crystal	case	method	remark	result
amorphous mixed oxide of indium, gallium and zinc in the atomic proportions 5:1:6	Zn atom (bonded to 4 O; 3.19 Å from the defect) (the lower in coupling of 2 such) at an O vacancy holding two H (charge 0; as two H on metals; the missing O was bonded to 2 In and 1 Ga; nearest metals Ga at 1.8 Å, In at 2.1 Å, Zn at 3.0 Å, In at 3.2 Å and Zn at 3.4 Å)	r2SCAN	such values missed their lab check; a learned potential made the glass; includes a lasting rearrangement of the glass	quadrupole coupling C_Q of ⁶⁷Zn -22.9 MHz; field-gradient asymmetry η 0.10
amorphous InGaZnO4	Zn atom (bonded to 4 O; to 5 O without the defect; 3.45 Å from the defect) at interstitial H (charge +1; as a hydroxyl; nearest metals Ga at 2.4 Å, Ga at 2.5 Å, Zn at 2.7 Å, Ga at 3.0 Å and Ga at 3.1 Å)	LAK on r2SCAN geometries	such values missed their lab check; a learned potential made the glass	quadrupole coupling C_Q of ⁶⁷Zn 23.0 MHz
amorphous Ga-Zn mixed oxide with a molar Ga-to-Zn ratio of 1:2	Zn atom (bonded to 4 O at 1.94 to 2.47 Å), quenched structure 2, no defects	LAK on r2SCAN geometries	such values missed their lab check; a learned potential made the glass	quadrupole coupling C_Q of ⁶⁷Zn 39.8 MHz
amorphous In-Zn mixed oxide with a molar In-to-Zn ratio of 2:1	Zn atom (bonded to 4 O; 2.29 Å from the defect) at interstitial H (charge +1; as a hydroxyl; nearest metals Zn at 2.3 Å, In at 2.6 Å, In at 2.7 Å, In at 2.8 Å and In at 2.8 Å)	LAK on r2SCAN geometries	such values missed their lab check; a learned potential made the glass	quadrupole coupling C_Q of ⁶⁷Zn -20.5 MHz
amorphous mixed oxide of indium, gallium and zinc in the atomic proportions 1:1:2	Zn atom (bonded to 4 O; 3.64 Å from the defect) at an O vacancy holding one H (charge +1; as H on metal; the missing O was bonded to 2 Ga and 1 Zn; nearest metals Ga at 1.7 Å, Ga at 1.9 Å, Zn at 2.0 Å, In at 3.2 Å and Zn at 3.4 Å)	LAK on r2SCAN geometries	such values missed their lab check; a learned potential made the glass	quadrupole coupling C_Q of ⁶⁷Zn 12.6 MHz
amorphous In-Zn mixed oxide with a molar In-to-Zn ratio of 1:3	Zn atom (bonded to 4 O; 2.43 Å from the defect) at an O vacancy (charge +2; the missing O was bonded to 1 In and 3 Zn; nearest metals Zn at 2.1 Å, In at 2.2 Å, Zn at 2.3 Å, Zn at 2.4 Å and In at 3.4 Å)	r2SCAN	such values missed their lab check; a learned potential made the glass; includes a lasting rearrangement of the glass	quadrupole coupling C_Q of ⁶⁷Zn 32.7 MHz; field-gradient asymmetry η 0.53
amorphous In-Ga-Zn oxide (In:Ga:Zn = 1:3:2)	Zn atom (bonded to 4 O at 1.98 to 2.07 Å), defect-free, quenched sample 3	LAK on r2SCAN geometries	such values missed their lab check; a learned potential made the glass	quadrupole coupling C_Q of ⁶⁷Zn 13.7 MHz
amorphous In-Ga-Zn oxide (In:Ga:Zn = 1:3:6)	Zn atom (bonded to 4 O at 1.92 to 2.09 Å), defect-free, quenched sample 3	HSE06 on r2SCAN geometries	such values missed their lab check; a learned potential made the glass	quadrupole coupling C_Q of ⁶⁷Zn -25.2 MHz
amorphous In-Zn mixed oxide with a molar In-to-Zn ratio of 1:5	Zn atom (bonded to 4 O at 1.93 to 2.04 Å), quenched structure 2, no defects	LAK on r2SCAN geometries	such values missed their lab check; a learned potential made the glass	quadrupole coupling C_Q of ⁶⁷Zn -15.9 MHz
amorphous Ga-Zn mixed oxide with a molar Ga-to-Zn ratio of 1:1	Zn atom (bonded to 4 O; 2.48 Å from the defect) at an O vacancy (charge 0; the missing O was bonded to 1 Ga and 3 Zn; nearest metals Zn at 1.5 Å, Ga at 1.7 Å, Zn at 1.8 Å, Zn at 2.5 Å and Ga at 3.3 Å)	HSE06 on r2SCAN geometries	such values missed their lab check; a learned potential made the glass	quadrupole coupling C_Q of ⁶⁷Zn 28.7 MHz
amorphous In-Zn oxide (In:Zn = 1:1)	Zn atom (bonded to 4 O at 1.91 to 1.99 Å), defect-free, quenched sample 4	r2SCAN	such values missed their lab check; a learned potential made the glass; the sign means little, as η is near 1	quadrupole coupling C_Q of ⁶⁷Zn 10.8 MHz; field-gradient asymmetry η 0.90
amorphous mixed oxide of indium, gallium and zinc in the atomic proportions 2:1:1	Zn atom (bonded to 4 O; 3.19 Å from the defect) at an O vacancy (charge +2; the missing O was bonded to 1 In and 2 Ga; nearest metals In at 2.1 Å, Ga at 2.6 Å, Ga at 2.7 Å, Zn at 3.2 Å and In at 3.3 Å)	HSE06 on r2SCAN geometries	such values missed their lab check; a learned potential made the glass	quadrupole coupling C_Q of ⁶⁷Zn 29.1 MHz